[HSE06 on r2SCAN geometries] amorphous InGaZnO₄, O atom (bonded to 1 In, 1 Ga and 2 Zn; 3.73 Å from the defect) at an O vacancy holding one H (charge +1; as H on metal; the missing O was bonded to 2 In and 1 Zn; nearest metals In at 2.1 Å, In at 2.1 Å, Zn at 2.3 Å, Ga at 2.9 Å and Zn at 3.1 Å) (remark: such values missed their lab check; a learned potential made the glass; the structure isn't a minimum in HSE06): ¹⁷O quadrupole coupling constant (C_Q) = 1.70 MHz